Simulation summary

When Nb8As5P2Se (P1) (close pair) is calculated with PET-OMat-S+D3(BJ) (machine-learned potential), the E(pair) − E(isolated defects) is 0.090 eV.
We ran WC on the (0001) surface plane of CoNi₃ (P6₃/mmc) (film thickness 6.0 Å) and found that its net magnetic moment μ is 1.0 μB per atom.
When CdHg5S6 (P31m) is calculated with GGA-PBEsol, the CdS–HgS mixing energy (P63mc endmembers as reference) is 2.057 meV atom⁻¹.
When the neutral Vac_Cd defect in defect chalcopyrite CdGa₂Se₄ (I4̄) (+3% biaxial (001) strain, 35-atom supercell, elemental reference states) is calculated with PET-OMat-S+D3(BJ) (machine-learned potential), the E_form is 2.9 eV.
When the neutral Vac_La defect in LaAlH₆ (R3̄m) (calculated in a cell of 64 atoms) is calculated with WC (remark: doubtful: the moment doesn't fit the electron count, so bands are partly filled on this k-mesh), the net magnetic moment of the simulation cell (spin only) is 1.497 Bohr magnetons and the max. atomic spin moment m_s is 0.056 Bohr magnetons.
When the (100) surface plane of tetragonal ZrO₂ (film thickness 5.4 Å) is calculated with HSE06@PBE, the ionization potential is 6.1 eV.
When W₂SSe₂Te (Cm) is calculated with GLLB-SC, the effective mass of electrons is 0.54 m0.
When TiVNb₂O₈ (C222) is calculated with GGA-PBEsol, the avg. distance from Ti to its 6 NNs is 1.975 Å.